Computed values

Ag2CdGeTeS3 [Pmn21, no. 31] was studied in DFT (r2SCAN), where its net spin moment equals 0.0 μB/atom.
Li2NiIr2Zn [Cm, no. 8] was studied in DFT (r2SCAN) (remark: the magnetic order is undecided), where its net spin moment equals 0.1 μB/atom.
orthorhombic FeB4 was studied in DFT (r2SCAN) (remark: the magnetic order is undecided), where its net spin moment equals 0.0 μB/atom.
Within DFT (r2SCAN), Sr21La6O26 [Imm2, no. 44] is found to have a net spin moment of 0.0 μB/atom.